DFT results

Nb2Ta3 (I4/mmm) / DFT (r2SCAN) / atomic volume 18.1 Å3/atom
AlTi2 (P-62m) / PET-MAD-S 1.6 (machine-learned potential) / atomic volume 16.9 Å3/atom
Tl4SiGe3P4 (Cm) / hybrid DFT (HSE06) / atomic volume 25.5 Å3/atom
MoTaSSe3 (P3m1) / rev-vdW-DF2 / atomic volume 20.6 Å3/atom